{"compound": "Ba2TlPCl2", "space_group": "P-6m2", "method": "HSE06@PBE", "theoretical bandgap [eV]": 1.28}
{"compound": "HfCrIr6", "space_group": "P4/mmm, no. 123", "method": "DFT (r2SCAN)", "net magnetic moment μ [μB/atom]": 0.15}
{"compound": "Ta5Ir4Pd", "space_group": "P4/mmm, no. 123", "method": "PET-MAD-S 1.6 (machine-learned potential)", "ΔEf [eV per atom]": -0.56}
{"compound": "Fe3InSn2", "space_group": "P6/mmm, no. 191", "method": "MACE-MPA-0 (machine-learned potential)", "remark": "not the ground state", "B0 [GPa]": 92}
{"compound": "ZrScCu2Si2", "space_group": "P21/m, no. 11", "method": "DFT (r2SCAN)", "average volume per atom [A^3/atom]": 15.5}
{"compound": "C20H18", "space_group": "C2", "system": "+3.6% biaxial strain in the (001) plane", "method": "B1WC", "theoretical minimum direct band gap [eV]": 4.252}
{"compound": "GeP2O6F2", "space_group": "P-3, no. 147", "method": "SevenNet-0+D3(BJ) (machine-learned potential)", "remark": "without LO-TO splitting", "highest phonon wavenumber at q = 0 (without LO–TO splitting) [cm-1]": 1041}
{"compound": "ordered InSb0.5As0.5", "space_group": "P-6m2, no. 187", "system": "at 2 GPa", "method": "DFT (PBEsol)", "average DOS within approximately ±0.4 eV of the Fermi level [states/eV per atom]": 0.435}
{"compound": "SrNiCu4", "space_group": "P-6m2, no. 187", "method": "DFT (PBEsol)", "ΔEf [eV per atom]": -0.05}
{"compound": "Ca2Co3Au", "space_group": "R-3m", "method": "MACE-MPA-0 (machine-learned potential)", "average volume per atom [A^3/atom]": 17.0}
{"compound": "ZrPtSi", "space_group": "Pnma, no. 62", "system": "+3.6% uniaxial strain along [100], other dimensions held", "method": "DFT (PBEsol)", "theoretical bandgap [eV]": 0.00}
{"compound": "Ta2CoCuAl4", "space_group": "R-3m, no. 166", "method": "DFT (r2SCAN)", "average volume per atom [A^3/atom]": 14.5}
{"compound": "C2I4O2Pt2", "space_group": "C2/c, no. 15", "method": "DFT (LDA)", "theoretical minimum direct band gap [eV]": 1.571}
{"compound": "L12 CrPd3", "system": "+0.8% biaxial strain in the (001) plane", "method": "DFT (PBEsol)", "average volume per atom [A^3/atom]": 14.3}
{"compound": "ordered PbCdS1.5Te0.5", "space_group": "R3m, no. 160", "method": "DFT (PBEsol)", "effective mass of electrons [m_e]": 0.66}
{"compound": "Mn2Fe3Ni5", "space_group": "P4/mmm", "method": "DFT (PBEsol)", "average volume per atom [A^3/atom]": 10.6}
{"compound": "Sb2As2Se3Te3", "space_group": "R3m", "method": "rev-vdW-DF2", "remark": "doubtful: the gap is so narrow that the bands may be inverted", "effective mass of electrons [m_e]": 0.11}
{"compound": "ordered PbS0.625Se0.375", "space_group": "Cm, no. 8", "system": "Cm order with 42% unlike pairs", "method": "WC", "theoretical minimum direct band gap [eV]": 0.300}
{"compound": "NiTa2Cl12", "space_group": "P-1, no. 2", "system": "-1.2% uniaxial strain along [100]", "method": "hybrid DFT (HSE06)", "maximum site-projected spin moment [Bohr magnetons]": 1.699}
{"compound": "Na5CuN2", "space_group": "I4/mmm", "system": "+1% uniaxial strain along [001]", "method": "MACE-MPA-0 (machine-learned potential)", "average volume per atom [A^3/atom]": 23.7}
{"compound": "ordered Mg0.5Cd0.5Se", "space_group": "I-42d, no. 122", "method": "DFT (r2SCAN)", "average volume per atom [A^3/atom]": 27.5}
{"compound": "ZrRh6Al", "space_group": "P4/mmm, no. 123", "system": "-1% biaxial strain in the (001) plane", "method": "SevenNet-0 (machine-learned potential)", "strain energy [meV per atom]": 1.140, "average in-plane stress (σxx + σyy)/2 (tensile > 0) [GPa]": -1.258}
{"compound": "Rb2ZnF2I2", "space_group": "I4/mmm, no. 139", "method": "DD-r²SCANH", "theoretical minimum direct band gap [eV]": 5.218}
{"compound": "InAl5NAs5", "space_group": "Pmm2, no. 25", "method": "SevenNet-l3i5+D3(BJ) (machine-learned potential)", "ΔEf [eV per atom]": -0.36}